initially bare Si(100), with buckled dimers (p(2×2)), after adding 8.5 F per nm², one impact of a neutral 25 eV Ar atom, incident along the normal, aimed at a point 0.1 Å from the highest Si atom, on a line that passes 0.78 Å from F 1.4 Å above the top and 0.10 Å from Si at the top, slab at 0 K
functional: DFT (r2SCAN)
remark: not checked against measurements; one trajectory, not a mean
E_final − E_initial (relaxed slab + outgoing species at rest vs. untouched slab + free projectile): 3.56 eV